DFT results

Compound	Symmetry	Functional	Remark	Result	experiment
Mg4P2Te	Fd-3m	r2SCAN meta-GGA	-	net moment 0.00 μB/atom	-
BaSr2Sb2	P-3m1	the RPA on formation and cohesion (on PBEsol's orbitals)	-	formation energy by the RPA -1.19 eV per atom; cohesive energy by the RPA 3.22 eV per atom	-
La2Re7	R-3m	r2SCAN meta-GGA	-	net moment 0.00 μB/atom	-
Tl4BaSnTe4	P2/m	HSE06 hybrid DFT	-	theoretical band gap 1.06 eV	-
Mn2TeO6	P42/mnm	r2SCAN meta-GGA	-	energy of formation -1.65 eV/atom	-
diyttrium triselenide	P-3m1	r²SCAN+rVV10	-	energy of formation -2.11 eV/atom	-
NaZn2AlS4	I-4	r2SCAN meta-GGA	-	theoretical least direct gap 2.99 eV	-
Sr2NiTaO6	I4/m	r2SCAN meta-GGA	the magnetic order is undecided	net moment 0.10 μB/atom	-
RaTiO3	P4mm	r²SCANh	-	energy of formation -3.31 eV/atom	-
lutetium orthoaluminate	R3c	HSE06 hybrid DFT	-	theoretical band gap 7.02 eV	-
zinc phosphorus triselenide	P-31m	r²SCAN+rVV10	-	theoretical band gap 1.51 eV	-
SbBO4	I41/amd	DFT (PBE)	-	shear modulus 111 GPa; Young's modulus 280 GPa	-
Cs2NaAu	R-3m	DFT (PBE)	-	density 3.24 g/cm³; energy above competing phases 63 meV/atom; cohesive energy 1.51 eV/atom; states at Fermi level 0.50 per eV per atom	-
As4S7	P21	r²SCAN+D4	-	volume 29.7 Å³/atom	-
Tl5Te2Br	I4/mcm	DFT (PBE)	-	energy of formation -0.44 eV/atom	formation enthalpy = -344.5 kJ/mol (298 K, EMF)
BaLu2F8	C2/m	r2SCAN meta-GGA	-	electronic permittivity by r2SCAN 2.48	-
BaGdMoO4	Cmcm	r2SCAN meta-GGA	-	volume 14.5 Å³/atom	-
TiTc2O6	C2/m	r²SCAN linear response, mean field	-	mean-field Néel temperature by linear response 1057 K	-
RbLi5Se3	P-3m1	r2SCAN meta-GGA	-	theoretical band gap 1.07 eV	-
V2ReO6	P42/mnm	r2SCAN meta-GGA	-	energy of formation -2.30 eV/atom	-
BaPtS	P213	r2SCAN meta-GGA	-	theoretical band gap 0.59 eV	-
PbO2	Pnma	HSE06 hybrid DFT	-	theoretical least direct gap 0.76 eV	-
RbB5C	I4/mmm	r2SCAN meta-GGA	-	theoretical least direct gap 1.14 eV	-
BaBi2Te4	R-3m	rev-vdW-DF2	-	net moment 0.00 μB/atom	-
vanadium(III) oxide hydroxide	P212121	r²SCAN+rVV10	-	largest atomic moment 1.55 μB; magnetisation 0.72 T; lead of parallel spins over the best other order 11 meV per magnetic atom	-
CsErO(OH)2	Cmc21	HSE06 hybrid DFT	4f levels left out	theoretical least direct gap 5.18 eV	-
Ca2YH7	Immm	DFT (PBE)	-	net moment 0.00 μB/atom	-
cubic perovskite caesium calcium fluoride	Pm-3m	r2SCAN meta-GGA	-	net moment 0.00 μB/atom	-
lanthanum(III) fluoride	Pmmn	HSE06 hybrid DFT	-	net moment 0.00 μB/atom	-
V2CrH6	Immm	r2SCAN meta-GGA	-	energy of formation -0.21 eV/atom	-
La2NiPtO6	R-3	r2SCAN meta-GGA	-	volume 12.3 Å³/atom	-
YRhPtSi2	P4/nmm	r2SCAN meta-GGA	-	volume 16.7 Å³/atom	-